{"formula": "(0001) slab of Al0.67Sc0.33N in the wurtzite structure between the RuO2 faces of shorted SrRuO3(001) electrodes", "case": "8 cation planes thick, ordered alloy with zigzag chains of the rarer cation, cubic perovskite SrRuO3 strained to fit the film, single domain", "xc": "PBEsol with a finer k-mesh on r2SCAN+rVV10 geometries", "remark": "the same calculation in HSE06 missed its lab check; the electrode is strained by up to 6.2%; an electrode reconstructed; an interface reacted; a band edge is near the Fermi level in r2SCAN+rVV10, so carriers may spill into the film", "electron barrier height for polarization directed away from the interface [eV]": 2.29, "n-type Schottky barrier with polarisation pointing towards the interface [eV]": 1.06, "p-type Schottky barrier with polarisation pointing away from the interface [eV]": 0.06, "p-type Schottky barrier with polarisation pointing towards the interface [eV]": 1.29}
{"formula": "short-circuited W(110)/Hf0.5Zr0.5O2(001)/W(110) capacitor with a polar Pca2_1 film", "case": "thickness 8 cation layers, ordered alloy, bcc-W strained to the film's in-plane lattice, single domain, abrupt interfaces, cubic fluorite as the polarization reference, top interface enriched by 1/2 H per outermost cation, polarization pointing up", "xc": "RPBE on r2SCAN+rVV10 geometries", "remark": "the same calculation in HSE06 missed its lab check", "electron barrier height for polarization directed away from the interface [eV]": 1.42, "n-type Schottky barrier with polarisation pointing towards the interface [eV]": 1.56, "p-type Schottky barrier with polarisation pointing away from the interface [eV]": 2.75, "p-type Schottky barrier with polarisation pointing towards the interface [eV]": 2.60}
{"formula": "a shorted capacitor of wurtzite AlN (0001) between Al(001) electrodes", "case": "8 cation planes thick, fcc Al strained to fit the film, abrupt single-domain model", "xc": "HSE06 band edges on the r2SCAN+rVV10 line-up", "remark": "this method missed its lab check; an electrode reconstructed", "electron barrier height for polarization directed away from the interface [eV]": 2.36, "n-type Schottky barrier with polarisation pointing towards the interface [eV]": 2.40, "p-type Schottky barrier with polarisation pointing away from the interface [eV]": 3.31, "p-type Schottky barrier with polarisation pointing towards the interface [eV]": 3.27}
{"formula": "short-circuited Ru/wz-AlN/Ru heterostructure with all layers (0001)-oriented", "case": "10 cation planes thick, hcp Ru strained to fit the film, abrupt single-domain model", "xc": "RPBE on r2SCAN+rVV10 geometries", "remark": "the same calculation in HSE06 missed its lab check; sensitive to the k-mesh", "electron barrier height for polarization directed away from the interface [eV]": 2.60, "n-type Schottky barrier with polarisation pointing towards the interface [eV]": 2.80, "p-type Schottky barrier with polarisation pointing away from the interface [eV]": 1.74, "p-type Schottky barrier with polarisation pointing towards the interface [eV]": 1.54}